{"formula": "Li4BN2(N3)", "sg": "Cmmm", "xc": "HSE06", "calculated min. direct gap [eV]": 3.42, "density ρ [g cm⁻³]": 1.45, "signed distance to the hull of all other phases (positive above) [meV atom⁻¹]": 56}